Calculated properties

O_i near SiO₂/4H-SiC on the polar (0001) and (0001̄) faces (model 3), 2.8 Å into the amorphous SiO2 from interface 1, the Si face, (0001), of 4H-SiC against SiO2, bonded to 2 Si at charge 0, bonded to 2 Si at charge -2, Fermi level at the VBM of 4H-SiC, against O2 molecules / r²SCAN (remark: one site in one model; the defect moves or rebonds away from this site; not checked against measurements) / ΔE_f, charge state 0 1.54 eV
monoclinic ZrO2 (P21/c), Cl on O's site next to a vacancy of O, charge +2, spin 1/2, on the O site with 3 Zr at a mean 2.09 Å and the O site with 3 Zr at a mean 2.09 Å, about C1 symmetry, nucleus: Zr with 5 O at 2.02 to 2.14 Å and 1 Cl at 2.43 Å, 3.61 Å from the atom with the most spin / DD-PBE0 on HSE06 geometries / Voronoi atomic spin population ρ 0.143 electrons
threefold-coordinated Ga with a dangling bond, bonded to two As and one O, near the interface of Al₂O₃ on the Ga-terminated GaAs(001) surface, 0.8 Å into the GaAs from interface 1, the upper cation-terminated (001) face of GaAs against Al2O3, total charge 0, reaction: among the atoms of Ga• + HF, a step that breaks As-Ga, Al-O and F-H and forms Al-F / r2SCAN+rVV10 (remark: one path at one site in one model; the start is hardly a minimum; not checked against measurements) / initial-state energy on the reaction path, measured from the bare neutral dangling bond and isolated HF -0.30 eV
zinc oxide, Ir substituting for Zn (Ir(Zn)), charge +1, spin 1, about Cs symmetry, nucleus: O with 4 Zn at 1.95 to 1.97 Å, 4.97 Å from the atom with the most spin, mean of 2 alike / HSE / smallest-magnitude principal value of the ¹⁷O hyperfine tensor -1.65 MHz / ¹⁷O HFC principal value A_ii (second largest in magnitude) -1.68 MHz / largest-magnitude principal value of the ¹⁷O hyperfine tensor -3.01 MHz / A_iso^core(¹⁷O) 0.28 MHz